First-principles data

compound & space group & system & method & net spin magnetisation per cell [μB] & largest local magnetic moment (spin contribution) [μB] \\
\hline
CuB4O7 & Cmcm & Ge(B) defect (site 2 of 2), 1 in 16 & r²SCAN & 3 & 0.586 \\
IrLiNa2Cl6 & R3 & neutral H(i) defect, 40-atom cell & v2-sregTM & 1 & 0.574 \\